First-principles data

DFT (PBEsol) predicts that monoclinic CrCu2Ag2Te4 (C2/m) (at the lattice parameters of Na2Cu2CrTe4) has a calculated VBM–CBM gap of 0.00 eV.

DFT (PBEsol) predicts that triclinic ordered MgGeSb0.5P0.5As (P1) has a heat of formation of -0.18 eV/atom.

rev-vdW-DF2 gives monoclinic ordered ZrSe1.5Te0.5 (C2/m) a density of states N(E) averaged over approximately EF ± 0.4 eV of 0.234 states/eV per atom.

HSE12s gives orthorhombic AgCu3Zr2Si4 (C222) a density of states N(E) averaged over approximately EF ± 0.2 eV of 0.161 states/eV per atom.